Computed values

At the PBEsol+D3(BJ) level, Ca3Zn [No. 221] shows a volume of 29.1 Å³/atom.